First-principles data

Q: What does PBEsol on r²SCAN+rVV10 geometries give for a freestanding HfO₂ membrane with (110) faces and 12 cation layers, derived from the cubic Fm-3m polymorph (symmetry-restricted, without adsorbates) (remark: not checked against measurements)?
A: The energy of the crystal that it was cut from relative to the bulk monoclinic (P21/c) phase is 203.4 meV per cation.